Task: estimate the r2SCAN meta-GGA result for Sr2Pt4GeSi3 [P-4m2].
Answer: ω_p 4.89 eV, root mean square (RMS) electron velocity on the Fermi surface 6.49 ×10⁵ m/s, ρ·λ 13.7 ×10⁻¹⁶ Ω m², ħω_p,min 2.81 eV, maximum Drude plasma frequency 5.65 eV and resistivity–mean free path product along the best axis 10.0 ×10⁻¹⁶ Ω m²